hydrogen interstitial in melt-quenched amorphous InGaZnO4 (3 K/ps), charge +1, as a hydroxyl whose O is bonded to Zn at 1.97 Å, In at 2.12 Å, with the next O 2.18 Å from H
functional: r²SCAN
remark: a learned potential made the glass; this method's wavenumbers just missed their lab check
harmonic O-H stretch wavenumber: 3631 cm-1
O-H bond length: 0.971 Å
Bader charge of H: 0.60 e